Computed values

Ba2La2MgTi3O12 (R-3m) by r²SCAN with the gap of HSE06, with independent particles → film's extinction coefficient k at 532 nm 0.00, film's refractive index n at 532 nm 2.29